First-principles data

## amorphous SiO2 surface with 1.4 free OH/nm², etch step (*O)SiF3 + HCl(g) → *OH + SiClF3(g) (HCl breaking the last Si-O back bond; once the site has reacted with 2 HF), four-coordinate Si site, Si-F = 1.56/1.57/1.58 Å and Si-O = 1.59 Å in the initial state, 1.59 Å bond dissociates, 1.45 nm² periodic cell
HSE06-D3(BJ)//r2SCAN+rVV10 results
remark: r2SCAN+rVV10 missed its lab check on barriers; one patch of a glass that a learned potential made; one site of one small amorphous model; the surface is metastable, as it has a lower form
E_a (from the adsorbed state): 1.32 eV
saddle-point energy relative to the separated-reactant asymptote: 0.93 eV
E(TS) − E(adsorbed products): 0.86 eV
overall activation energy (maximum energy rise from any state to any later state, desorption included): 1.32 eV

## 2×1-reconstructed Ge(100) with each dimer atom terminated by one H, reaction Ge-H* + Ti(OiPr)4 → Ge-Ti(OiPr)3* + iPrOH (ligand exchange on a hydrogen-ended surface), slab model with a 1.28 nm² lateral cell
HSE06-D3(BJ)//r2SCAN+rVV10 with a ωB97M-V cluster correction results
remark: not checked against measurements; crowded by its periodic images; the saddle may be that of another motion
E_a from the adsorbed state: 0.93 eV
ΔE_TS with reactants at infinite separation as reference: -0.02 eV
reverse activation barrier measured from the adsorbed final state: 0.51 eV

## β-Si3N4(10-10) surface with 4.5 NH2 groups and 4.5 NH groups per nm², etch step (*N)3Si(NH2) + HF(g) + H2O(g) → (*N)3SiF + H2O(g) + NH3(g) (HF replacing NH2, with H2O as the proton's relay), simulation box with 1.32 nm² in-plane area
rev-vdW-DF2//r2SCAN+rVV10 results
remark: r2SCAN+rVV10 missed its lab check on barriers; a proton is already shared or passed in the adsorbed state
E_a (from the adsorbed state): 0.84 eV

## dimerized Si(100)-(2×1) with one terminal Si-H bond per dimer atom, etch step (*Si)2(*SiH)Si• + BCl3(g) → (*Si)2(*SiH)SiCl + BCl2(g) (the dangling bond taking Cl from BCl3), simulation box with 1.18 nm² in-plane area
HSE06-D3(BJ)//r2SCAN+rVV10 results
remark: this method missed its lab check on barriers; semilocal DFT tends to lower or remove radicals' barriers
E_a (from the adsorbed state): 1.22 eV
saddle-point energy relative to the separated-reactant asymptote: 0.63 eV
E(TS) − E(adsorbed products): 0.06 eV
overall activation energy (maximum energy rise from any state to any later state, desorption included): 1.43 eV